First-principles data

rev-vdW-DF2 run on GeGa2Te4 (R-3m), at 3 GPa finished: cell volume per atom = 25.2 A^3/atom
PBE run on Pb₃HgSTe₃ (No. 156) (remark: doubtful) finished: average DOS within approximately ±0.2 eV of the Fermi level = 0.206 states/eV per atom
MACE-MPA-0 (machine-learned potential) run on CaLa3As3S (P-6m2) (remark: without LO-TO splitting) finished: highest phonon wavenumber at q = 0 (without LO–TO splitting) = 273 cm⁻¹
PBEsol run on Sc₂V₂PtCu (No. 123) finished: average DOS within approximately ±0.2 eV of the Fermi level = 0.922 states/eV per atom
PBE run on cubic Laves phase ZrZn₂, under 5 GPa pressure finished: average DOS within approximately ±0.2 eV of the Fermi level = 1.238 states/eV per atom
LAK run on tantalum carbide (TaC) (No. 186), same cell size and shape as TaN finished: average DOS within approximately ±0.2 eV of the Fermi level = 0.683 states/eV per atom, average Fermi velocity = 4.146 10⁵ m/s
PBEsol run on CdPb₅O₆, two-dimensional (2D) nanosheet, +1% in-plane uniaxial strain perpendicular to the shortest lattice vector, other dimensions fixed finished: electron affinity (EA) = 2.27 eV
PBEsol run on tungsten triselenide (WSe₃) (No. 74) finished: formation energy per atom = -0.08 eV per atom
r²SCAN+rVV10 run on Sn4GeSi7 (Cm), +1% uniaxial strain along [010] finished: average DOS within approximately ±0.4 eV of the Fermi level = 0.098 states/eV per atom
PBEsol run on La₂MnSb₄ (No. 115), shear strain of +3.6% between the [100] and [001] directions finished: average nearest-neighbor distance = 2.901 angstrom, shortest Sb nearest-neighbour distance = 2.563 angstrom, maximum distance from Sb to its first-shell neighbors = 3.407 angstrom
MACE-MPA-0 (machine-learned potential) run on NaLaMn₂O₆ (No. 123), uniaxial strain ε = -0.8% along [110] (remark: not the ground state) finished: strain-induced change in total energy = 0.527 meV atom⁻¹, stress along the uniaxial loading direction (positive for tension) = -1.847 GPa
WC run on SnGe2Si2 (R3m), -1.2% biaxial strain in the (0001) plane finished: average DOS within approximately ±0.2 eV of the Fermi level = 0.178 states/eV per atom
rev-vdW-DF2 run on HS (P41212) finished: bulk modulus B_0 = 11 GPa
PET-OMat-S (machine-learned potential) run on MAB phase Mo2AlB2 (Cmmm) finished: lowest zone-center optical phonon frequency (negative if imaginary) = 192.6 cm⁻¹
r²SCAN run on cadmium cyanamide (CdCN₂) (No. 166) finished: lowest zone-center optical phonon frequency (negative if imaginary) = 197.2 cm⁻¹
PBE run on LaAl₄ (No. 139) finished: average DOS within approximately ±0.2 eV of the Fermi level = 0.507 states/eV per atom, unscreened plasma energy averaged over polarisation directions = 5.083 eV, intraband plasma energy for polarisation parallel to the basal plane = 4.872 eV, ω_p ∥ c = 5.481 eV, direction-averaged ρλ = 12.84 10⁻¹⁶ Ω m², ρ_0λ within the basal plane = 14.58 10⁻¹⁶ Ω m²
HSE06@PBE run on Cs₄HfSnCl₁₂ (No. 166), (101̄0) in-plane biaxial strain of +1.5% finished: theoretical bandgap = 4.33 eV
PBEsol run on TiRuIrAl (P4mm), +3.6% biaxial strain in the (110) plane finished: unit-cell edge length a = 3.054 angstrom, lattice parameter c = 6.198 angstrom, crystallographic density D_x = 10.59 g/cm3, average nearest-neighbor distance = 2.583 angstrom, shortest Ti nearest-neighbour distance = 2.561 angstrom, maximum distance from Ti to its first-shell neighbors = 3.189 angstrom
HSE06@PBE run on germanium monosulfide (GeS), two-dimensional (2D) nanosheet, uniaxial strain ε_xx = +0.75%, x ∥ shortest lattice vector finished: electron affinity (EA) = 3.07 eV
PBEsol run on HfMoN2 (Pnnm), +0.5% uniaxial strain along [010] finished: maximum distance from N to its first-shell neighbors = 2.231 angstrom, mean lateral strain ε_lat = -0.130 %
HSEsol run on Ca₃Zn₆As₃BiP₂ (No. 157), uniaxial strain ε = +1.6% along [112̄0] finished: theoretical bandgap = 0.91 eV
LDA run on YSc₂GaN₄ (No. 123) finished: formation energy per atom = -1.67 eV per atom
PBE run on Li4GeS3O (Cmc21) finished: unit-cell edge length a = 9.503 angstrom, unit cell dimension b = 8.784 angstrom, lattice parameter c = 7.122 angstrom, crystallographic density D_x = 2.375 g/cm3, average nearest-neighbor distance = 2.065 angstrom
PBEsol run on Pt₃Ag (No. 221), same cell size and shape as Pt₃Zn finished: average Fermi velocity = 4.610 10⁵ m/s
optB88-vdW run on AsSb3Se3Te3 (Cm) finished: cell volume per atom = 30.4 A^3/atom
PBE run on Cd₅Sn (No. 155), (0001) in-plane biaxial strain of -1% (remark: doubtful) finished: strain-induced change in total energy = 1.363 meV atom⁻¹
PBE run on scandium niobate (ScNbO₄) (No. 65), shear strain of +2.25% between the [001] and [100] directions finished: hole eff. mass (directional harmonic avg.) = 2.187 m_e, strain-induced change in total energy = 2.287 meV atom⁻¹, tangential stress = 2.691 GPa
SevenNet-l3i5 (machine-learned potential) run on Sn₂LaNbO₆ (No. 225) (remark: without LO-TO splitting) finished: highest phonon wavenumber at q = 0 (without LO–TO splitting) = 795 cm⁻¹
PBEsol run on Hf₃Nb₂N₅ (No. 166), +1% strain along the [11̄00] axis, no transverse cell relaxation finished: average DOS within approximately ±0.2 eV of the Fermi level = 0.355 states/eV per atom, strain-induced change in total energy = 1.715 meV atom⁻¹, stress along the uniaxial loading direction (positive for tension) = 5.006 GPa
PBE+D3(BJ) run on BiInTa₂Se₈ (No. 3), under 1 GPa pressure finished: maximum distance from Bi to its first-shell neighbors = 2.914 angstrom, volumetric strain = -2.656 %
r²SCAN run on CuAsTe (No. 62) finished: formation energy per atom = -0.08 eV per atom
PBEsol run on Fe₃Pd₂ (No. 139) finished: theoretical bandgap = 0.00 eV